At the BEEF-vdW level, MoN (space group Cmcm) shows a density of states N(E) averaged over approximately E$_{F}$ ± 0.4 eV of 0.411 states/eV per atom.
At the DFT (PBEsol) level, the (110) surface of half-Heusler HoPdBi (4.7 Å thick film) shows a workfunction of 3.69 eV.
According to r2SCAN meta-GGA, a V$_{Ag}^{0}$ center in AgZn$_{2}$GaO$_{4}$ (space group I$\bar{4}$2m) (calculated in a cell of 32 atoms) has an average outward breathing displacement of the defect's nearest neighbours of -0.048 Å and a maximum atomic displacement in the host lattice of 0.079 Å.
According to DFT (PBEsol), the (100) surface of CaMnRhP$_{2}$ (space group I$\bar{4}$m2) (5.9 Å thick film) (remark: doubtful) has an average nearest-neighbor distance ⟨d$_{NN}$⟩ of 2.408 Å, a film thickness t from the outermost nuclear positions of 4.107 Å and a shortest interatomic distance of 2.236 Å.
At the DFT (PBEsol) level, a Sn$_{Al}$ center (next to 6 C) in Al$_{2}$CO (space group R$\bar{3}$m) (1 of 16 replaced) shows a substitution energy E$_{sub}$ of 4.42 eV.
At the optB88-vdW level, a neutral Se vacancy (next to 3 Mo) in NbMo3S4Se4 (space group P-6m2) (36-atom cell) shows a density of states N(E) averaged over approximately E$_{F}$ ± 0.4 eV of 0.308 states/eV per atom.
According to HSE06 hybrid DFT, a neutral N vacancy (site 1 of 3) in In3Al2N5 (space group R-3m) (70-atom cell) has a calculated largest eigenvalue gap in the neighborhood of the Fermi level of 2.244 eV and a calculated ε(lowest unoccupied) − ε(highest occupied) of 0.000 eV. Experimentally, Al0.40In0.60N (alloy, P63mc) has an optical gap of 2.3 eV (film, 298 K, apparent gap, high residual carrier concentration, optical transmittance).
According to DFT-LDA, the (100) surface of MgAg$_{2}$TiS$_{4}$ (space group I$\bar{4}$) (14.1 Å thick film) has a valence band maximum below the vacuum level of 6.00 eV.
According to WC, CaPb4S5 (space group Immm) has an average electron effective mass of 0.26 m₀.
According to HSE06+D3(BJ), a two-dimensional crystal of GeP (space group R$\bar{3}$m) (4L) has a valence band maximum below the vacuum level of 5.19 eV.
According to r2SCAN meta-GGA, a V$_{Ti}^{0}$ center (site 1 of 3) in Ti$_{5}$Ta$_{2}$Nb (space group Fmm2) (calculated in a cell of 32 atoms) has an average outward breathing displacement of the defect's nearest neighbours of -0.066 Å and a maximum atomic displacement in the host lattice of 0.196 Å.
According to DFT (PBEsol), the (11$\bar{2}$0) surface of Sc$_{4}$PtAu$_{2}$Zn (space group R$\bar{3}$m) (7.0 Å thick film) has a γ$_{surf}$ of 1.34 J/m2.
According to BEEF-vdW, In substituting for Al (14-fold site) in ScTiNi4Al2 (space group P4/mmm) (1 in 8) has a density of states N(E) averaged over approximately E$_{F}$ ± 0.4 eV of 0.681 states/eV per atom.
At the DFT-LDA level, the (100) surface of Hg$_{2}$Zn$_{3}$Se$_{5}$ (space group Imm2) (4.1 Å thick film) (remark: doubtful: it includes the strain energy of another functional's geometry) shows a γ$_{surf}$ of 0.34 J/m2.
At the SevenNet-l3i5 (machine-learned potential) level, the (010) surface of BeGeN$_{2}$ (space group Pna2$_{1}$) (8.9 Å thick film) shows a γ$_{surf}$ of 1.96 J/m2.
At the BEEF-vdW level, Zr$_{6}$FeCo$_{5}$ (space group Cmmm) (remark: doubtful: it includes the strain energy of another functional's geometry) shows a ΔH$_{f}$ of -0.30 eV/atom.
According to r2SCAN meta-GGA, a Pt$_{Au}^{0}$ center in Sr$_{2}$Pt$_{3}$AuSi$_{4}$ (space group P$\bar{4}$m2) (calculated in a cell of 40 atoms) has an average outward breathing displacement of the defect's nearest neighbours of -0.069 Å and a maximum atomic displacement in the host lattice of 0.084 Å.
According to HSE06 hybrid DFT, Rb$_{13}$Ba$_{2}$Au$_{5}$Br$_{10}$ (space group I4) (dopants far apart) has a calculated largest eigenvalue gap in the neighborhood of the Fermi level of 3.081 eV and a calculated ε(lowest unoccupied) − ε(highest occupied) of 0.000 eV.
At the DFT (PBEsol) level, a two-dimensional crystal of PbZnTe$_{2}$ (space group P3m1) (1 ML) (remark: doubtful: it includes the strain energy of another functional's geometry) shows a ΔH$_{f}$ of -0.16 eV/atom.
According to HSE06 hybrid DFT, a Pt$_{Zr}$ center (4-fold site) in Zr$_{3}$GeO$_{8}$ (space group I$\bar{4}$2m) (1 of 12 replaced) has an a of 4.992 Å, a lattice parameter c of 10.51 Å, a mean dopant–neighbour distance over the 4 closest atoms of 2.005 Å and a relative change in volume per atom of 0.204 %.
According to r2SCAN meta-GGA, a Cu$_{Al}$ center in rhombohedral BiAlO$_{3}$ (1 of 8 replaced) has an a of 5.390 Å, a lattice parameter c of 13.35 Å, a mean dopant–neighbour distance over the 6 closest atoms of 1.990 Å and a relative change in volume per atom of 0.937 %.
According to DFT (PBEsol), the (110) surface of monoclinic HfO$_{2}$ (3.6 Å thick film) has a γ$_{surf}$ of 1.20 J/m2.
At the SevenNet-l3i5 (machine-learned potential) level, Cd$_{3}$Al$_{2}$GaBi$_{3}$Te$_{3}$ (space group Cm) shows an arithmetic mean of the Voigt and Reuss shear moduli of 11.05 GPa, a Young's modulus (Voigt–Reuss–Hill average) of 30.03 GPa, a highest Γ-point phonon frequency of the simulation cell of 260.1 1/cm, an excess enthalpy over a mechanical mixture of R3m CdAlBiTe and R3m CdGaBiTe of 1.210 meV/atom, a Voigt-Reuss-Hill Poisson ratio ν$_{VRH}$ of 0.359 and a longitudinal sound speed in the polycrystalline material of 2.938 km s⁻¹.
At the r2SCAN meta-GGA level, Co substituting for Cu (site 2 of 2) in Zr2PdNiCu2In2 (space group P-4m2) (1 in 8) shows a substitution energy E$_{sub}$ of 0.01 eV.
At the r2SCAN+SOC level, an Ag$_{Pd}$ center in ScPdNiSi$_{3}$ (space group C2/m) (1 of 8 replaced) shows a density of states N(E) averaged over approximately E$_{F}$ ± 0.4 eV of 0.370 states/eV per atom.
According to HSE06 hybrid DFT, RbMg$_{4}$As$_{3}$ (space group P4/mmm) has a calculated electronic band gap of 1.74 eV.
At the HSE12s level, Co$_{2}$NiCu (space group R3m) shows a calculated electronic band gap of 0.00 eV.
At the DFT (PBEsol) level, a Re$_{Mo}$ center in VMoSb$_{4}$ (space group Cm) (1 of 6 replaced) shows a density of states N(E) averaged over approximately E$_{F}$ ± 0.4 eV of 0.542 states/eV per atom.
According to DFT (PBEsol), Ir$_{2}$PdSn$_{4}$ (space group R$\bar{3}$m) (remark: without LO-TO splitting) has a top zone-centre optical mode of 193 1/cm.
According to PET-OMat-S (machine-learned potential), a Sn$_{Ge}$ center in Pd$_{7}$Ge (space group Fm$\bar{3}$m) (1 of 4 replaced) has a substitution energy E$_{sub}$ of -0.55 eV.
At the DFT (PBEsol) level, the (100) surface of PbCdSnTe$_{3}$ (space group Imm2) (6.6 Å thick film) (remark: doubtful) shows a density of states N(E) averaged over approximately E$_{F}$ ± 0.2 eV of 0.349 states/eV per atom.
According to r2SCAN+SOC, the (101) surface of Y$_{3}$ScAg$_{2}$ (space group P4/mmm) (13.6 Å thick film) has a density of states N(E) averaged over approximately E$_{F}$ ± 0.2 eV of 1.074 states/eV per atom.